Computed values

When gaseous TiCl3Br (name: bromotrichlorotitanium) is calculated with binary-encounter-Bethe (BEB) theory on Hartree-Fock orbitals with an ωB97M-V threshold (remark: not checked against measurements; Hartree-Fock's electronic state may differ from DFT's), the electron-impact total ionization cross section (TICS) at 12 eV is 0.230 Å², the electron-impact total ionization cross section (TICS) at 15 eV is 1.60 Å², the electron-impact total ionization cross section (TICS) at 20 eV is 5.65 Å², the electron-impact total ionization cross section (TICS) at 30 eV is 10.7 Å², the electron-impact total ionization cross section (TICS) at 50 eV is 14.6 Å² and the electron-impact total ionization cross section (TICS) at 70 eV is 15.4 Å². We ran binary-encounter-Bethe (BEB) theory on Hartree-Fock orbitals with an ωB97M-V threshold on gaseous GeFCl2 (name: dichlorofluorogermyl radical) (remark: not checked against measurements) and found that its electron-impact total ionization cross section (TICS) at 12 eV is 0.145 Å², its electron-impact total ionization cross section (TICS) at 15 eV is 0.826 Å², its electron-impact total ionization cross section (TICS) at 20 eV is 2.92 Å², its electron-impact total ionization cross section (TICS) at 30 eV is 6.06 Å², its electron-impact total ionization cross section (TICS) at 50 eV is 8.74 Å² and its electron-impact total ionization cross section (TICS) at 70 eV is 9.38 Å². When gaseous GaF2 (name: gallium difluoride) is calculated with binary-encounter-Bethe (BEB) theory on Hartree-Fock orbitals with an ωB97M-V threshold (remark: not checked against measurements), the electron-impact total ionization cross section (TICS) at 12 eV is 0.0829 Å², the electron-impact total ionization cross section (TICS) at 15 eV is 0.245 Å², the electron-impact total ionization cross section (TICS) at 20 eV is 0.830 Å², the electron-impact total ionization cross section (TICS) at 30 eV is 2.17 Å², the electron-impact total ionization cross section (TICS) at 50 eV is 3.62 Å² and the electron-impact total ionization cross section (TICS) at 70 eV is 4.27 Å². We ran binary-encounter-Bethe (BEB) theory on Hartree-Fock orbitals with an ωB97M-V threshold on gaseous HfF4(AsH3) (name: (arsine)tetrafluorohafnium) (remark: not checked against measurements; Hartree-Fock's electronic state may differ from DFT's) and found that its electron-impact total ionization cross section (TICS) at 12 eV is 0.0627 Å², its electron-impact total ionization cross section (TICS) at 15 eV is 0.418 Å², its electron-impact total ionization cross section (TICS) at 20 eV is 2.14 Å², its electron-impact total ionization cross section (TICS) at 30 eV is 5.77 Å², its electron-impact total ionization cross section (TICS) at 50 eV is 9.24 Å² and its electron-impact total ionization cross section (TICS) at 70 eV is 10.5 Å². We ran binary-encounter-Bethe (BEB) theory on Hartree-Fock orbitals with an ωB97M-V threshold on gaseous SiH3(nBu) (name: butylsilane) (remark: not checked against measurements) and found that its electron-impact total ionization cross section (TICS) at 12 eV is 0.183 Å², its electron-impact total ionization cross section (TICS) at 15 eV is 1.51 Å², its electron-impact total ionization cross section (TICS) at 20 eV is 4.95 Å², its electron-impact total ionization cross section (TICS) at 30 eV is 10.1 Å², its electron-impact total ionization cross section (TICS) at 50 eV is 14.1 Å² and its electron-impact total ionization cross section (TICS) at 70 eV is 14.9 Å². We ran binary-encounter-Bethe (BEB) theory on Hartree-Fock orbitals with an ωB97M-V threshold on gaseous WO2(OEt)2 (name: diethoxodioxotungsten) (remark: not checked against measurements; Hartree-Fock's electronic state may differ from DFT's) and found that its electron-impact total ionization cross section (TICS) at 12 eV is 0.121 Å², its electron-impact total ionization cross section (TICS) at 15 eV is 0.975 Å², its electron-impact total ionization cross section (TICS) at 20 eV is 4.51 Å², its electron-impact total ionization cross section (TICS) at 30 eV is 10.7 Å², its electron-impact total ionization cross section (TICS) at 50 eV is 16.7 Å² and its electron-impact total ionization cross section (TICS) at 70 eV is 18.6 Å². We ran binary-encounter-Bethe (BEB) theory on Hartree-Fock orbitals with an ωB97M-V threshold on gaseous BH(OMe)2 (name: dimethoxyborane) (remark: not checked against measurements) and found that its electron-impact total ionization cross section (TICS) at 12 eV is 0.105 Å², its electron-impact total ionization cross section (TICS) at 15 eV is 0.674 Å², its electron-impact total ionization cross section (TICS) at 20 eV is 2.48 Å², its electron-impact total ionization cross section (TICS) at 30 eV is 5.87 Å², its electron-impact total ionization cross section (TICS) at 50 eV is 9.08 Å² and its electron-impact total ionization cross section (TICS) at 70 eV is 10.1 Å². We ran binary-encounter-Bethe (BEB) theory on Hartree-Fock orbitals with an ωB97M-V threshold on gaseous Al(CH2SiMe3)Cl2 (name: dichloro(trimethylsilylmethyl)aluminium) (remark: not checked against measurements) and found that its electron-impact total ionization cross section (TICS) at 12 eV is 0.300 Å², its electron-impact total ionization cross section (TICS) at 15 eV is 2.33 Å², its electron-impact total ionization cross section (TICS) at 20 eV is 7.90 Å², its electron-impact total ionization cross section (TICS) at 30 eV is 15.5 Å², its electron-impact total ionization cross section (TICS) at 50 eV is 21.6 Å² and its electron-impact total ionization cross section (TICS) at 70 eV is 22.7 Å².